{"formula": "ZrTa₂C₃", "sg": "C2/c, #15", "xc": "PET-MAD-S 1.6 (machine-learned potential)", "energy relative to the Immm ordering [meV atom⁻¹]": 1.190}
{"formula": "Sn₃SiO₈", "sg": "Cmmm, #65", "case": "Pmmm order with 50% unlike pairs", "xc": "MACE-MPA-0+D3(BJ) (machine-learned potential)", "energy relative to the Immm ordering [meV atom⁻¹]": -16.69}
{"formula": "TiV₃O₈", "sg": "Cmmm, #65", "xc": "SevenNet-0 (machine-learned potential)", "energy relative to the Immm ordering [meV atom⁻¹]": -0.957}
{"formula": "SiGe₃O₈", "sg": "Pmmm, #47", "xc": "PW91", "remark": "doubtful: it includes the strain energy of another functional's geometry", "energy relative to the Immm ordering [meV atom⁻¹]": 9.915}
{"formula": "Sn₃GeO₈", "sg": "Pmmm, #47", "xc": "PW91", "remark": "doubtful: it includes the strain energy of another functional's geometry", "energy relative to the Immm ordering [meV atom⁻¹]": 18.25}
{"formula": "Na₃F₂Cl", "sg": "Immm, #71", "case": "Imm2 order", "xc": "r2SCAN", "energy relative to the Immm ordering [meV atom⁻¹]": 0.000}
{"formula": "Sn₃S₂Se", "sg": "C2/c, #15", "xc": "PBE", "energy relative to the Immm ordering [meV atom⁻¹]": -0.509}
{"formula": "SnSi₃O₈", "sg": "Pmm2, #25", "xc": "HSE06", "remark": "doubtful: it includes the strain energy of another functional's geometry", "energy relative to the Immm ordering [meV atom⁻¹]": 20.75}
{"formula": "Hf₃TiO₈", "sg": "Cmmm, #65", "xc": "LDA", "energy relative to the Immm ordering [meV atom⁻¹]": -0.418}
{"formula": "GeSi₃O₈", "sg": "Pmmm, #47", "xc": "r2SCAN", "remark": "doubtful: it includes the strain energy of another functional's geometry", "energy relative to the Immm ordering [meV atom⁻¹]": 8.001}
{"formula": "Ta₂VC₃", "sg": "C2/c, #15", "xc": "LDA", "remark": "doubtful: it includes the strain energy of another functional's geometry", "energy relative to the Immm ordering [meV atom⁻¹]": -0.913}
{"formula": "TiSnSi₂O₈", "sg": "Pmmn, #59", "xc": "r2SCAN", "remark": "doubtful: it includes the strain energy of another functional's geometry", "energy relative to the Immm ordering [meV atom⁻¹]": -4.983}
{"formula": "SnHf₂SiO₈", "sg": "Imm2, #44", "xc": "SevenNet-l3i5 (machine-learned potential)", "energy relative to the Immm ordering [meV atom⁻¹]": 26.61}
{"formula": "Mn₂ZnS₃", "sg": "C2/c, #15", "xc": "r2SCAN", "remark": "not the ground state; doubtful: it includes the strain energy of another functional's geometry", "energy relative to the Immm ordering [meV atom⁻¹]": -8.917}
{"formula": "SnGeSi₂O₈", "sg": "Pmmm, #47", "xc": "PBEsol", "energy relative to the Immm ordering [meV atom⁻¹]": 14.15}
{"formula": "YSc₂N₃", "sg": "C2/m, #12", "xc": "LDA", "remark": "doubtful: it includes the strain energy of another functional's geometry", "energy relative to the Immm ordering [meV atom⁻¹]": -5.919}
{"formula": "Zr2NbN3", "sg": "C2/m", "xc": "PBEsol", "remark": "doubtful: it includes the strain energy of another functional's geometry", "energy relative to the Immm ordering [meV atom⁻¹]": -3.288}
{"formula": "Li2PdO2", "sg": "C2", "xc": "PBE", "energy relative to the Immm ordering [meV atom⁻¹]": 95.45}
{"formula": "HfZr₂N₃", "sg": "C2/m, #12", "case": "C2/m order", "xc": "LDA", "remark": "doubtful: it includes the strain energy of another functional's geometry", "energy relative to the Immm ordering [meV atom⁻¹]": -0.729}